DFT results

complex between the products MoHCl4 and SiCl(OSiH3)3 of the gas-phase reaction of MoCl5 with SiH(OSiH3)3, doublet; second reactant: a molecular model of a hydride; surface modeled: silica by r2SCAN-D4//ωB97X-D3(BJ) (remark: not checked against measurements) => enthalpy change from the free reactants at 298 K -59.6 kJ/mol
intermediate in the gas-phase ligand-exchange reaction IrF6 + BH3 → IrHF5 + BH2F, quartet, whose only reacting bonds are the old Ir-F and the new B-F by PW6B95-D3(BJ)//ωB97X-D3(BJ) (remark: not checked against measurements; strong spin-orbit coupling is left out) => enthalpy change from the free reactants at 298 K -78.0 kJ/mol
the reactant complex of the gas-phase abstraction MoF5 + H → MoF4 + HF, triplet by r2SCAN-D4//ωB97X-D3(BJ) (remark: not checked against measurements) => enthalpy change from the free reactants at 298 K 0.7 kJ/mol
complex of RuO(CH3)F3 with Al(CH3)2F formed when RuOF4 and Al(CH3)3 exchange ligands in the gas phase, singlet by PBE0-D3(BJ)//ωB97X-D3(BJ) (remark: not checked against measurements) => enthalpy change from the free reactants at 298 K -319.0 kJ/mol
pre-reactive complex for Al(CH3)3 + SiH3NHSiH3 → Al(N(SiH3)2)(CH3)2 + CH4 (gas phase), singlet; second reactant: a molecular model of an imide bridge; surface modeled: silicon nitride by ωB97M-V//ωB97X-D3(BJ) (remark: not checked against measurements) => enthalpy change from the free reactants at 298 K -70.4 kJ/mol
intermediate of the gas-phase reaction Hf(CH3O)(MeCp)2(CH3) + cyclo[OSiH2OSiH2] → Hf(OSiH2OSiH2OCH3)(MeCp)2(CH3), singlet, with both the old and the new bonds; second reactant: a molecular model of a siloxane ring of two Si; surface modeled: silica by PW6B95-D3(BJ)//ωB97X-D3(BJ) (remark: not checked against measurements) => enthalpy change from the free reactants at 298 K -104.0 kJ/mol
reactant-complex minimum on the gas-phase potential energy surface for the oxidative addition PtCl2(CO)2 + CH3OH → PtH(CH3O)Cl2(CO)2, singlet by r2SCAN-D4//ωB97X-D3(BJ) (remark: not checked against measurements) => enthalpy change from the free reactants at 298 K -23.9 kJ/mol
intermediate of the gas-phase ligand exchange WOCl4 + Al(N(CH3)2)3 → WO(N(CH3)2)Cl3 + Al(N(CH3)2)2Cl, singlet, with both the old and the new bonds by ωB97M-V//ωB97X-D3(BJ) (ωB97X-V for some structures) (remark: not checked against measurements) => enthalpy change from the free reactants at 298 K -151.1 kJ/mol